First-principles data

Compound  Symmetry  System  Method  Remark  Result  experimental value
Mo2Pt3Pd (110) surface  No. 25  6.7 Å film  GGA-PBEsol  -  work function 5.20 eV  -
Al4AsP3  P-43m  -  PBE+D3(BJ)  -  harmonic mean of the directional hole effective masses 0.321 m_e; polycrystalline shear modulus in the Voigt-Reuss-Hill approximation 46.72 GPa; E_VRH 118.2 GPa; frequency of the highest optical mode at Γ in the computed cell 434.8 1/cm; energy of mixing ΔE_mix (reference states: AlP and AlAs, both in space group F-43m) 6.562 meV atom⁻¹; VRH Poisson's ratio 0.265  -
Re3S4Cl  P-1  sheet, 1 layer  PBE+D3(BJ)  -  ΔHf -0.62 eV/atom  -
CaMg2I6  No. 12  -  MACE-MPA-0+D3(BJ) (machine-learned potential)  -  ΔHf -1.59 eV/atom  -
AlN  -  (10-10) film, about 14 Å thick, with In for the outermost Al  PBE0@PBE  -  ionisation energy 5.94 eV  -
Ga5AlN6  No. 156  substitutional C on the N site (CN) (site 6 of 6), 1 in 18  GGA-PBE  -  unit cell dimension a 3.205 Å; unit-cell parameter c 15.71 Å; avg. dopant–NN distance (4 neighbors) 1.973 Å; change in cell volume per atom 0.619 %  -
Si5Ge3Sn2  No. 160  -  GFN1-xTB (tight binding)  -  bulk modulus B0 69 GPa  -
Be2TeSe  No. 115  -  GGA-PBEsol  -  static dielectric constant 8.4  -
FeNiB2  -  (010)-cut slab, about 7 Å thick (on the ordered crystal's own axes), with Pd for the outermost Fe  PBE+rVV10L  -  work function 4.91 eV  -
TiSeTe  No. 156  nanosheet, 2 layers  r2SCAN+rVV10  -  near-Fermi-level density of states (DOS, window half-width ≈ 0.2 eV) 0.367 states/eV per atom  -
CsKTl2O2  No. 2  -  GGA-PBEsol  -  calculated minimum direct energy gap 1.405 eV  -
Hf2ZrSe4Te2  No. 12  -  LDA  -  calculated energy band gap 0.00 eV  -
stishovite (SiO2)  No. 136  (001) surface plane, 16.2 Å film  GGA-PBE  -  ionisation energy 6.67 eV  SiO2 (amorphous): ionisation energy = 9.4 eV
orthorhombic MgSiN2 (100) surface  No. 33  7.9 Å film  GGA-PBEsol  -  ionisation energy 4.85 eV  -
Li2PdIn  No. 216  substitutional Pb on the In site (PbIn), 1 in 8  PET-OMat-S (machine-learned potential)  -  substitution energy 0.28 eV  -
ZrMoS4  No. 187  substitutional Cl on the S site (ClS) (next to 3 Zr), under -1.6% of biaxial strain in the (0001) plane, 1 in 16  PBE+D3(BJ)  -  substitution energy -0.84 eV  -
GaLuO3  No. 161  -  GGA-PBE  doubtful  harmonic mean of the directional hole effective masses 6.364 m_e  -
Ge3SiO8  No. 12  neutral Ge-site vacancy (VGe) (site 2 of 2), 36-atom cell  GGA-PBEsol  -  avg. 1NN radial relaxation around the defect (+ outward, − inward) 0.095 Å; maximum displacement of a host atom from its unrelaxed position 0.152 Å  -
ZrAl3  No. 12  substitutional Ti on the Zr site (TiZr), 1 in 8  r²SCAN  -  unit cell dimension a 5.635 Å; unit cell dimension b 5.636 Å; unit-cell parameter c 9.032 Å; avg. dopant–NN distance (12 neighbors) 2.855 Å; change in cell volume per atom -1.178 %  -
TaNbW2Se7Te  Cm  -  MACE-MPA-0 (machine-learned potential)  doubtful: it includes the strain energy of another functional's geometry  energy of mixing ΔE_mix (reference states: Nb2W2Se7Te and Ta2W2Se7Te, both in space group Cm) 1.638 meV atom⁻¹  -
Ga6As3PSb2  P1  -  GGA-PBE  doubtful: it includes the strain energy of another functional's geometry  ΔHf -0.26 eV/atom  -
1T-TaS2  P-3m1  sheet, 1 layer  LDA (VWN)  -  calculated energy band gap 0.00 eV  -
InGaSe2  No. 186  nanosheet, 3 layers  PBE+D3(BJ)  doubtful  EA 4.91 eV  -
InGaSSe  P63mc  sheet, 2 layers  r2SCAN+D3(BJ)  doubtful  ionisation energy 6.05 eV  -
FeB-type TiSi  Pnma  neutral Ti interstitial, 32-atom cell, Ti-rich  GGA-PBEsol  doubtful: it includes the strain energy of another functional's geometry  energy of formation 5.09 eV  -
MnPdGe  No. 189  -  GGA-PBE  -  near-Fermi-level density of states (DOS, window half-width ≈ 0.4 eV) 0.410 states/eV per atom; spin polarization near the Fermi level -40.47 %; max. atomic spin moment ms 3.203 Bohr magnetons  -
Ba2CaNBi  No. 123  -  PBE+D4  doubtful  polycrystalline shear modulus in the Voigt-Reuss-Hill approximation 31.79 GPa; E_VRH 75.76 GPa; VRH Poisson's ratio 0.192; polycrystalline P-wave velocity 3.826 km s⁻¹; speed of sound (shear waves, polycrystal) 2.363 km s⁻¹; Debye temperature (elastic) 246.1 K  -
Sn2Ge3Si3  No. 8  -  GGA-PBE  -  ΔHf 0.13 eV/atom  -
RuPt  P-6m2  (11-20) surface, 5.5 Å film  r²SCAN  -  work function 4.96 eV  -
RuPd2NiGe2 (100) surface  No. 129  7.3 Å film  GGA-PBE  -  surface energy 1.43 J/m^2  -
TiPt3SSe7  No. 6  neutral Se-site vacancy (VSe) (site 1 of 7), 24-atom cell, from the pure elements  MACE-MPA-0 (machine-learned potential)  doubtful: it includes the strain energy of another functional's geometry  energy of formation 1.20 eV  -
Fe2CoNi (100) surface  No. 51  5.3 Å film  WC  -  magnetic moment 1.99 Bohr magnetons per atom  -